LaRuIn4 in Cmcm was studied in DFT (r2SCAN), where its average Bader charge of La equals 1.42 e, its average Bader charge of Ru equals -1.02 e and its average Bader charge of In equals -0.10 e.
Ba(SH)2 (barium hydrosulfide) in Pnma was studied in r2SCAN shifted to the HSE06 gap, where its refractive index n (λ → ∞) equals 1.83, its optical permittivity ε_opt equals 3.36, its index of refraction at 589 nm equals 1.88, its optical anisotropy Δn in the long-wavelength limit equals 0.049, its refractive-index anisotropy at 589 nm equals 0.052 and its Abbe no. equals 26.